Q: What does r2SCAN+rVV10 give for the reaction SiH2(g) + CH3* → CH2(SiH3)* (insertion in a surface bond) at a surface C atom at a step's edge on H-covered 4H-SiC(0001) with bilayer steps, apart from the reacting sites (a neighbouring C bears H, 2.62 nm² cell)?
A: The TS distance between the Si and C atoms that become bonded is 2.38 Å, the TS distance between the Si and H atoms that become bonded is 1.51 Å, the TS bond length of the C–H bond that is cleaved is 1.65 Å and the lower bound on the imaginary frequency of the transition state is 1040 cm⁻¹.

Q: What does r2SCAN+rVV10 give for the etch step (*O)SiF3 + CF2(g) → SiF3-CF2-*O (CF2 inserting into the Si-O back bond; once the site has reacted with 1 HF) on α-quartz SiO2(0001) with 9.7 F per nm² (1.44 nm² cell)?
A: The Si-C distance at the transition state (a bond that the reaction forms) is 1.86 Å, the O-C distance at the transition state (a bond that the reaction forms) is 1.85 Å, the scissile Si–O bond length in the transition structure is 1.94 Å and the lower bound on the imaginary frequency of the transition state is 218 cm⁻¹.

Task: estimate the r2SCAN+rVV10 result for the etch step (*Si)2(*SiH)SiH + CF2(g) → (*Si)(*SiH)SiH-CF2-*Si (CF2 inserting into the Si-Si back bond) on Si(100)-(2×1):H with one H on each dimer atom (1.18 nm² cell).
Answer: Si-C distance at the transition state (a bond that the reaction forms, shorter of two) 2.03 Å, Si-C distance at the transition state (a bond that the reaction forms, longer of two) 2.66 Å, Si-Si distance at the transition state, a bond that the reaction breaks 2.48 Å and lower bound on the imaginary frequency of the transition state 37 cm⁻¹

Task: estimate the r2SCAN+rVV10 result for the reaction C3H7Si* → C3H7* + Si* at a full inhibitor layer of trichloro(propyl)silane (bound by Si(nPr)Cl3 → SiC3H7* + 3 Cl*; 1.3 per nm²) on bare (110) face of tungsten (1.48 nm² cell).
Answer: d_TS(Si–C) of the bond cleaved in the reaction 2.29 Å, lower bound on the imaginary frequency of the transition state 315 cm⁻¹ and zero-point vibrational energy correction to the reaction barrier -0.12 eV